Computed values

Q: What does SOGGA give for CaAu4P2 (R-3m)?
A: The average volume per atom is 18.0 Å3/atom.

Task: estimate the mTASK result for stillwellite-type CaBPO$_5$ (remark: doubtful).
Answer: electron band mass 0.76 mₑ